DFT results

1. AuHfMn (I4mm, tetragonal): PET-OMat-S (machine-learned potential) (remark: not the ground state) heat of formation -0.26 eV/atom